RuIrCu (P4/nmm) by DFT (r2SCAN) → modulus of the copper nuclear quadrupole coupling e²Qq/h 4.32 MHz, highest NQR transition frequency for Cu 2.16 MHz
monoclinic Ti₃Ni₂Pt (#10) by DFT (r2SCAN) → normalized volume derivative of the magnetic moment, (V/M)(dM/dV) 1.90, B 177 GPa